First-principles data

When Nb-doped WS2 (10^17 cm⁻³) grown at 900 °C with an anion share of 0 is calculated with VASP (PBEsol with hybrid band edges), the log10 of the p-type carrier density in 1/cm³ is 16.32 and the solute supersaturation Δμ is -1.08 eV.